Computed values

* the reaction cyclo[CCCH2CH2CCCHCH]* → cyclo[CCCH2CHCCCHCH]* + H* on Ir(100): RPBE//rev-vdW-DF2 (remark: not checked against measurements) reaction energy (each species adsorbed separately) 0.04 eV
* elementary step CH3CH2OH* ⟶ CH3CHOH* + H* on a Ru(0001) surface precovered with 2,3-dimethylbutadiene at 1.3 nm⁻², 1.59 nm² cell, dmbd: 2,3-dimethylbutadiene: r2SCAN+rVV10//rev-vdW-DF2 (remark: not checked against measurements) reaction energy (each species adsorbed separately) -0.23 eV
* reaction C6H6* → cyclo[CCHCHCHCHCH]* + H* on Ru/Si-terminated CsCl-type RuSi(110) precovered with 14.4 Si per nm², 0.97 nm² cell: r2SCAN+rVV10//rev-vdW-DF2 (remark: not checked against measurements; the surface itself rearranges) reaction energy (each species adsorbed separately) 0.01 eV
* the reaction CH3CH2CH2C* → CH3CH2CHC* + H* on Al/Ru-terminated RuAl(110): RPBE//rev-vdW-DF2 (remark: not checked against measurements) reaction energy (each species adsorbed separately) 0.09 eV
* cleavage of one H atom from adsorbed CH2CCHCCH2 to form CH2CCCCH2* and H* on the Sc/Si termination of ScSi(010) (axes chosen so that c < a < b): rev-vdW-DF2 (remark: not checked against measurements) reaction energy (each species adsorbed separately) 0.12 eV
* cleavage of hydrogen from surface-bound AlHCl2, with AlCl2 and H both staying adsorbed, on NiAl(100) terminated by aluminum: rev-vdW-DF2 (remark: this method puts whole depositions too far uphill) reaction energy (each species adsorbed separately) 0.02 eV
* AlH(CH3)2* → AlH(CH3)* + CH3* on Al-terminated Ni2Al3(10-11): RPBE//rev-vdW-DF2 (remark: this method puts whole depositions too far uphill) reaction energy (each species adsorbed separately) -0.50 eV
* adsorbate-free monoclinic ZrO2(001), etch step *OH + *OH → *O + H2O(g) (H2O forming from OH and a neighbouring OH; once the site has reacted with 2 HCl), 1.07 nm² cell: rev-vdW-DF2//r2SCAN+rVV10 (remark: not checked against measurements; the initial surface may have a lower form; the surface is metastable, as it has a lower form) reaction energy (to the separated products) 1.65 eV
* hydroxylated bixbyite In2O3(111), with 3.4 bridging OH per nm², reaction OH* + phenol → OPh* + H2O (surface group's replacement), 1.78 nm² cell: rev-vdW-DF2//r2SCAN+rVV10 (remark: not checked against measurements; the product isn't quite the equation's) reaction energy (from the separated reactants to the separated products) -0.41 eV, reaction energy (from the separated reactants to the adsorbed products, before desorption) -1.42 eV, desorption energy of the gaseous product 1.01 eV
* a-Si3N4 with 4.3 NH2/nm² and 4.3 NH/nm², etch step (*N)2SiF2 + HF(g) + HF(g) → (*N)SiF3 + *NH + HF(g) (HF breaking the Si-N back bond, with a second HF as the proton's relay; once the site has reacted with 1 HF), at the Si that starts bonded to F at 1.59, F at 1.61, N at 1.73 and N at 1.75 Å, whose 1.73 Å bond breaks, 1.16 nm² cell: HSE06-D3(BJ)//r2SCAN+rVV10 (remark: not checked against measurements; its edge-sharing tetrahedra may be unusually reactive; one patch of a glass that a learned potential made; one site of one small amorphous model; the surface is metastable, as it has a lower form) reaction energy (from the separated reactants to the separated products) -0.10 eV, reaction energy (from the separated reactants to the adsorbed products, before desorption) -0.83 eV
* Cp–SiI3 bond breaking, cyclo[CH(SiI3)CHCHCHCH]* → (Cp)* + SiI3*, on Si/Ti-terminated C54 TiSi2 (131) (lattice parameters a < b < c): r2SCAN+rVV10//rev-vdW-DF2 (remark: not checked against measurements) reaction energy (each species adsorbed separately) -2.52 eV
* SiBCN glass (H atomic fraction 8%, model stoichiometry Si28B24N54C8H10), reaction B-N + CH3OH → B-OCH3 + H-N of one molecule with one B-N bond, at one 1.44 Å bond picked as typical, with the attacked B bonded to 2 N and 1 C, and the leaving N to 2 B and 1 Si at angles of 117° and 121° to the bond: r2SCAN on r2SCAN+rVV10 geometries (remark: the same calculation in r2SCAN+rVV10 missed its lab check on reaction energies; the glass is a bond-switching model; this glass's gap and easiest reactions may be those of defects; the attacked bond doesn't fully break; counted from a lower form of the glass) reaction energy (from the free gas and the empty glass, negative if favourable) 0.51 eV